First-principles data

At the LC-ωPBE level, a dangling-bond C adatom (over second-layer C, Si3 backbonds) near SiO2/4H-SiC on the polar faces (0.5 Å into the amorphous SiO2 from interface 1, the Si face, (0001), of 4H-SiC against SiO2, total charge 0, reaction: among the atoms of C• + H2O, a step that breaks Si-C and O-H and forms C-H) (remark: one path at one site in one model; not checked against measurements) shows an energy of the final state with respect to the neutral dangling bond plus free H2O of -3.37 eV. According to HISS, an As dangling bond with three Ga back bonds close to the interface of HfO2 on (110) GaAs (1.2 Å into the GaAs from interface 2, the lower (110) face of GaAs against HfO2, total charge 0, reaction: As• + H2O → As-OH + H) (remark: one path at one site in one model; the released atom ends up bonded, not free; an end point may not be fully relaxed; the end is hardly a minimum; not checked against measurements) has an energy of the final state with respect to the neutral dangling bond plus free H2O of 1.78 eV.